Computed values

When a Ga atom (bonded to 4 O; 3.11 Å from the defect) at an O vacancy (charge +2; the missing O was bonded to 2 In and 1 Zn; nearest metals Zn at 2.1 Å, In at 2.2 Å, In at 2.4 Å, Ga at 3.1 Å and Ga at 3.4 Å) in amorphous InGaZnO<sub>4</sub> is calculated with LAK on r²SCAN geometries (remark: such values missed their lab check; a learned potential made the glass), the quadrupole interaction constant C_Q of the ⁷¹Ga nucleus is -12.7 MHz.